Computed values

[HSE06] LaAgCdP2 (P3m1, No. 156): E_f = -0.8 eV per atom